When TlF3 [Pnma] is calculated with r²SCAN, the position of the strongest infrared absorption band is 421 1/cm, the integrated intensity of the strongest infrared absorption band is 209 km/mol, the total IR intensity is 1071 km/mol and the largest ω_LO among the polar modes is 516 1/cm.
When Ti2Sn [P63/mmc] (at 600 K) is calculated with r²SCAN, the cubic force at classical thermal amplitudes (% of harmonic) is 20, the % of heat-carrying phonon scattering from 4ph processes is 12 and the wave-like tunneling share of κ_L in percent is 2.
We ran r²SCAN on Sr3BCNCl2 [Pnma] (at 600 K) and found that its phonon frequency at 50% of cumulative κ_lat (grain size 100 nm) is 73 1/cm and its phonon frequency at 90% of cumulative κ_lat (grain size 100 nm) is 229 1/cm.
When TaZn2 [P63/mmc] is calculated with r²SCAN, the root-mean-square displacement of Ta along one axis at 298 K is 0.058 Å and the root-mean-square displacement of Zn along one axis at 298 K is 0.071 Å.
When KTbS2 [R-3m] is calculated with r²SCAN+rVV10, the root-mean-square displacement of K along one axis at 298 K is 0.118 Å, the root-mean-square displacement of Tb along one axis at 298 K is 0.085 Å and the root-mean-square displacement of S along one axis at 298 K is 0.090 Å.
When In2Ga3As3S3 [Pmm2] is calculated with r²SCAN + spin-orbit coupling, the intrinsic electron or hole concentration at 900 K is 1.4e+16 cm⁻³.
We ran r²SCAN + spin-orbit coupling on holes in Ba2Sb2O2Se3 [C2/m] (remark: The undoped crystal's own electrons and holes change the coefficient by 10 μV/K or more up to 10¹⁸ per cm³ at 900 K, and the second set's often at heavier doping and lower temperature too. Those values hang on the gap, and on giving electrons and holes the same relaxation time. r2SCAN usually makes a gap too narrow. HSE06 gives these bands a gap of 1.39 eV) and found that its maximum power factor divided by relaxation time at 300 K is 10 ×10¹⁰ W/(m K² s), its maximum power factor divided by relaxation time at 600 K is 30 ×10¹⁰ W/(m K² s) and its maximum power factor divided by relaxation time at 900 K is 48 ×10¹⁰ W/(m K² s).
We ran r²SCAN + spin-orbit coupling on p-type conduction in In3AlSb4 [P-43m] (remark: The undoped crystal's own electrons and holes change the coefficient by 10 μV/K or more up to 10¹⁸ per cm³ at 600 K and up to 10¹⁹ at 900 K, and the second set's often at heavier doping and lower temperature too. Those values, of which some even have their sign reversed, hang on the gap, and on giving electrons and holes the same relaxation time. r2SCAN usually makes a gap too narrow. HSE06 gives these bands a gap of 0.60 eV) and found that its S (300 K, doping 1e+18 cm⁻³) is 421 μV K⁻¹, its S (300 K, doping 1e+19 cm⁻³) is 230 μV K⁻¹, its S (300 K, doping 1e+20 cm⁻³) is 82 μV K⁻¹ and its S (300 K, doping 1e+21 cm⁻³) is 29 μV K⁻¹.